First-principles data

Calculations on TS2 for cleavage of the Hf–O bond of the HfO$_2$ model cluster Hf(OH)$_2$F-OHf(OH)$_3$ by HCl in water (3 further explicit waters, etchant at 1 mol/L, its parts already together, a path on which the metal first binds the new group; at this point: Hf-O breaks) with ωB97M-V/SMD//B3LYP-D4 yield a Wiberg index of the scissile Hf–O bond to the leaving group of 0.05, an intrinsic atomic orbital partial charge on the central hafnium atom of 1.73 e and a partial charge on the leaving oxygen from intrinsic atomic orbital analysis of -0.81 e. With ωB97M-V/SMD//B3LYP-D4, we obtain for the first transition state in the aqueous cleavage of the Hf-O bond of Hf(OH)3-OHf(OH)3 (a cluster model of HfO2) by Cl⁻ (3 further explicit waters, etchant at 1 mol/L, a path on which the metal first binds the new group; at this point: Hf-Cl forms) a Wiberg index of the scissile Hf–O bond to the leaving group of 0.44, an intrinsic atomic orbital partial charge on the central hafnium atom of 1.74 e, a partial charge on the leaving oxygen from intrinsic atomic orbital analysis of -0.83 e and a bond order (Wiberg) of the nascent Hf–Cl bond of 0.16. Calculations on the fifth transition state in the aqueous cleavage of the Hf-O bond of Hf(OH)3-OZr(OH)3 (a cluster model of doped or mixed HfO2) by H2O2 (keeping its O-O bond) (3 further explicit waters, etchant at 1 mol/L, a path on which the metal first binds the new group; at this point: Hf-O breaks) with ωB97M-V/SMD//B3LYP-D4 yield a Wiberg index of the scissile Hf–O bond to the leaving group of 0.09, an intrinsic atomic orbital partial charge on the central hafnium atom of 1.73 e and a partial charge on the leaving oxygen from intrinsic atomic orbital analysis of -0.71 e. With ωB97M-V/SMD//B3LYP-D4, we obtain for the intermediate (IM) on the aqueous-phase pathway for Hf–O bond breaking by HCl in the Hf(OH)$_3$-OHf(OH)$_3$ cluster model of HfO$_2$ (3 further explicit waters, etchant at 1 mol/L, its parts already together, a path on which the metal first binds the new group; at this point: with the bond whole and a new group other than water on the metal) a Wiberg index of the scissile Hf–O bond to the leaving group of 0.44, an intrinsic atomic orbital partial charge on the central hafnium atom of 1.62 e, a partial charge on the leaving oxygen from intrinsic atomic orbital analysis of -0.82 e and a Wiberg index of the Hf–Cl bond just formed of 0.60. With ωB97M-V/SMD//B3LYP-D4, we obtain for the second intermediate in the aqueous cleavage of the Hf-O bond of Hf(OH)3-OHf(OH)3 (a cluster model of HfO2) by HO2⁻ (keeping its O-O bond) (3 further explicit waters, etchant at 1 mol/L, a path on which the metal first binds the new group; at this point: with the bond whole and a new group other than water on the metal) a Wiberg index of the scissile Hf–O bond to the leaving group of 0.41, an intrinsic atomic orbital partial charge on the central hafnium atom of 1.69 e and a partial charge on the leaving oxygen from intrinsic atomic orbital analysis of -0.82 e. Calculations on the first transition state in the aqueous cleavage of the Hf-O bond of Hf(OH)3-OSi(OH)3 (a cluster model of a silicate of Hf) by HF2⁻ (3 further explicit waters, etchant at 1 mol/L, a path on which the metal first binds the new group; at this point: Hf-F forms) with ωB97M-V/SMD//B3LYP-D4 yield a Wiberg index of the scissile Hf–O bond to the leaving group of 0.70, an intrinsic atomic orbital partial charge on the central hafnium atom of 1.73 e, a partial charge on the leaving oxygen from intrinsic atomic orbital analysis of -0.98 e and a bond order (Wiberg) of the nascent Hf–F bond of 0.10. Calculations on the first transition state in the aqueous cleavage of the Hf-O bond of HfF3-OSi(OH)3 (a cluster model of a silicate of Hf) by HF2⁻ (3 further explicit waters, etchant at 1 mol/L, a path on which the metal first binds the new group; at this point: Hf-F forms) with ωB97M-V/SMD//B3LYP-D4 yield a Wiberg index of the scissile Hf–O bond to the leaving group of 0.70, an intrinsic atomic orbital partial charge on the central hafnium atom of 1.85 e, a partial charge on the leaving oxygen from intrinsic atomic orbital analysis of -0.98 e and a bond order (Wiberg) of the nascent Hf–F bond of 0.10. Calculations on the second transition state in the aqueous cleavage of the Hf-O bond of Hf(OH)3-OSi(OH)3 (a cluster model of a silicate of Hf) by H3PO4 (3 further explicit waters, etchant at 1 mol/L, a path on which the metal first binds the new group; at this point: H transfer) with ωB97M-V/SMD//B3LYP-D4 yield a Wiberg index of the scissile Hf–O bond to the leaving group of 0.40, an intrinsic atomic orbital partial charge on the central hafnium atom of 1.74 e and a partial charge on the leaving oxygen from intrinsic atomic orbital analysis of -0.93 e.